{"formula": "the second transition state in the aqueous cleavage of the In-As bond of In(OH)2(H2O)-AsH2 (a cluster model of InAs) by HF", "case": "3 further explicit waters, etchant at 1 mol/L, a path on which the metal first binds the new group; at this point: 3 H transfers", "xc": "B3LYP-D4/C-PCM", "length of the In–As bond to the leaving group [angstrom]": 2.607, "magnitude of the unstable-mode frequency [1/cm]": 1096}
{"formula": "HfO2 in the monoclinic P21/c phase with cation-site fractions of 12.5% La and 6.25% Ce and a compensating O-site vacancy fraction of 3.12%", "case": "stress-free, one quasi-random Hf26La4Ce2O62 cell", "xc": "r²SCAN+rVV10", "average AIM (Bader) charge of La [e]": 2.15, "average AIM (Bader) charge of Hf [e]": 2.71, "average AIM (Bader) charge of Ce [e]": 2.38, "average AIM (Bader) charge of O [e]": -1.35}
{"formula": "Mo on W's site in amorphous W2N", "case": "mean over sites", "xc": "RPBE on r²SCAN geometries", "remark": "not checked against measurements; a learned potential made the glass", "substitution energy relative to bulk Mo and bulk W [eV]": -0.15}
{"formula": "wurtzite gallium(III) nitride", "sg": "P63mc", "case": "diffusion of the Zr_Ga-Vac_Ga complex, path: the lowest for long-range travel, charge -2", "xc": "DFT (r2SCAN)", "remark": "a rival form or path lies close; not checked against measurements", "migration volume (positive if pressure raises the barrier) [Å^3]": 3.6, "rate of change of the diffusion barrier with equibiaxial tensile strain in the (001) plane [meV/%]": 53, "smallest signed change in migration barrier per unit tensile strain over all orientations, uniaxial stress along [100] [meV/%]": 9, "largest (most positive) strain coefficient of the migration energy among orientations, under uniaxial tension along [100] [meV/%]": 28}